DFT results

rutile TiO2 with 1 Ca for Ti and 2 F for O in 8 formula units, lowest arrangement found, stress-free, space group P1, the ideal rutile cell's axes a ≤ b | DFT (LDA) (remark: not checked against measurements; undoped rutile TiO2 comes out much too soft; includes local shifts around the defects) | mean polar displacement of Ti along a: 0.027 Å | mean polar displacement of Ti along b: 0.026 Å | mean polar displacement of Ti along c: 0.069 Å
rutile cell of 8 TiO2 formula units with 2 Ti replaced with In and 2 H inserted interstitially, lowest arrangement found, stress-free, space group Ima2, the ideal rutile cell's axes a ≤ b | DFT-PBEsol (remark: not checked against measurements; undoped rutile TiO2 comes out much too soft; includes local shifts around the defects) | mean polar displacement of Ti along a: 0.051 Å | mean polar displacement of Ti along b: 0.051 Å | mean polar displacement of Ti along c: 0.000 Å | ionic polarization from formal charges: 9.7 μC/cm²
(Zn, Ta) co-doped SrTiO3 perovskite (1 Zn and 2 Ta on Ti sites per 8 f.u.), lowest-energy configuration found, zero stress, space group P1, pseudocubic axes with a ≤ b ≤ c | r2SCAN+rVV10 (remark: not checked against measurements; its symmetry isn't settled; omits the quantum motion that keeps real SrTiO3 non-polar; includes local shifts around the defects) | mean polar displacement of Ti along a: 0.001 Å | mean polar displacement of Ti along b: 0.000 Å | mean polar displacement of Ti along c: 0.086 Å
rutile-type TiO2–SnO2 superlattice with (110) interfaces, 3 and 1 cation planes in turn, stress-free, space group P1, the ideal rutile cell's axes a ≤ b | DFT-PBEsol (remark: not checked against measurements; the rutile cell can't hold a distortion that may lower it; undoped rutile TiO2 comes out much too soft) | mean polar displacement of Ti along a: 0.033 Å | mean polar displacement of Ti along b: 0.033 Å | mean polar displacement of Ti along c: 0.017 Å
perovskite (SrTiO3)_4 containing 1 Sr-site La and 1 O-site N, lowest-energy configuration found, zero stress, space group P1, pseudocubic axes with a ≤ b ≤ c | r2SCAN+rVV10 (remark: not checked against measurements; omits the quantum motion that keeps real SrTiO3 non-polar; includes local shifts around the defects) | mean polar displacement of Ti along a: 0.019 Å | mean polar displacement of Ti along b: 0.034 Å | mean polar displacement of Ti along c: 0.026 Å
(110) SrTiO3/BaTiO3 perovskite SL, 1 and 3 cation planes in turn, stress-free, space group Pm, pseudocubic axes a ≤ b | DFT (LDA) (remark: not checked against measurements; omits the quantum motion that keeps real SrTiO3 non-polar) | mean polar displacement of Ti along a: 0.070 Å | mean polar displacement of Ti along b: 0.070 Å | mean polar displacement of Ti along c: 0.051 Å
anatase TiO2 with 1 P for Ti and 1 N for O in 8 formula units, lowest arrangement found, stress-free, space group P1, the ideal anatase cell's axes a ≤ b | DFT (LDA) (remark: not checked against measurements; includes local shifts around the defects) | mean polar displacement of Ti along a: 0.065 Å | mean polar displacement of Ti along b: 0.001 Å | mean polar displacement of Ti along c: 0.045 Å
(Bi, Na) co-doped SrTiO3 perovskite (1 Bi and 1 Na on Sr sites per 4 f.u.), most stable configuration found, stress-free, Pm symmetry, pseudocubic setting (a ≤ b ≤ c) | r2SCAN+rVV10 (remark: not checked against measurements; omits the quantum motion that keeps real SrTiO3 non-polar; includes local shifts around the defects) | mean polar displacement of Ti along a: 0.016 Å | mean polar displacement of Ti along b: 0.000 Å | mean polar displacement of Ti along c: 0.209 Å
anatase TiO2 with 4 Ce for Ti in 8 formula units, one quasi-random cell, stress-free, space group P21, the ideal anatase cell's axes a ≤ b | r2SCAN+rVV10 (remark: not checked against measurements; the anatase cell is probably only metastable; the anatase cell is partly reconstructed; functionals disagree on how polar it is; includes local shifts around the defects) | mean polar displacement of Ti along a: 0.135 Å | mean polar displacement of Ti along b: 0.135 Å | mean polar displacement of Ti along c: 0.000 Å | ionic polarization from formal charges: 1.0 μC/cm²
rutile TiO2 supercell (16 formula units) with 1 Al substituting for Ti and 1 F for O, energetically most favorable arrangement found, stress-free monoclinic cell (Cm), referred to ideal rutile axes with a ≤ b | DFT-PBEsol (remark: not checked against measurements; undoped rutile TiO2 comes out much too soft; includes local shifts around the defects) | mean polar displacement of Ti along a: 0.016 Å | mean polar displacement of Ti along b: 0.016 Å | mean polar displacement of Ti along c: 0.030 Å
SrTiO3 crystallized in a perovskite lattice, (001) film clamped to the lattice of SrIrO3, space group Ima2, pseudocubic axes a ≤ b | DFT (LDA) (remark: not checked against measurements; its symmetry isn't settled; omits the quantum motion that keeps real SrTiO3 non-polar) | mean polar displacement of Ti along a: 0.068 Å | mean polar displacement of Ti along b: 0.068 Å | mean polar displacement of Ti along c: 0.000 Å
rutile-type TiO2–SnO2 superlattice with (100) interfaces, 1/3 cation-layer stacking, stress-free, P2 symmetry, ideal rutile axes | r2SCAN+rVV10 (remark: not checked against measurements; undoped rutile TiO2 comes out much too soft) | mean polar displacement of Ti along a: 0.000 Å | mean polar displacement of Ti along b: 0.000 Å | mean polar displacement of Ti along c: 0.178 Å | ionic polarization from formal charges: 8.3 μC/cm²
perovskite-type BaTiO3 with 2 Nb on the Ti sublattice and 1 vacancy on the Ba sublattice per 8 formula units, zero-stress geometry with Cm symmetry, lowest-energy atomic arrangement found, axes chosen so that a_pc ≤ b_pc ≤ c_pc | DFT-PBEsol (remark: not checked against measurements; includes local shifts around the defects) | mean polar displacement of Ti along a: 0.073 Å | mean polar displacement of Ti along b: 0.073 Å | mean polar displacement of Ti along c: 0.114 Å
Ce-alloyed anatase TiO2 with 1 Ce on the Ti sublattice per 8 formula units, stress-free, space group Cmm2, the ideal anatase cell's axes a ≤ b | r2SCAN+rVV10 (remark: not checked against measurements; functionals give different space groups; includes local shifts around the defects) | mean polar displacement of Ti along a: 0.000 Å | mean polar displacement of Ti along b: 0.000 Å | mean polar displacement of Ti along c: 0.055 Å
rutile TiO2 with 2 Sc for Ti and 1 O vacancy in 8 formula units, lowest arrangement found, (110) film clamped to the lattice of MoO2, space group Cm, the ideal rutile cell's axes a ≤ b | r2SCAN+rVV10 (remark: not checked against measurements; for one orientation of the dopants; undoped rutile TiO2 comes out much too soft; includes local shifts around the defects) | mean polar displacement of Ti along a: 0.062 Å | mean polar displacement of Ti along b: 0.100 Å | mean polar displacement of Ti along c: 0.000 Å | ionic polarization from formal charges: 4.0 μC/cm²
(001) SrTiO3/BaTiO3 perovskite SL, 2 and 2 cation planes in turn, stress-free, space group Cm, pseudocubic axes a ≤ b | DFT-PBEsol (remark: not checked against measurements; its symmetry isn't settled; omits the quantum motion that keeps real SrTiO3 non-polar) | mean polar displacement of Ti along a: 0.075 Å | mean polar displacement of Ti along b: 0.075 Å | mean polar displacement of Ti along c: 0.086 Å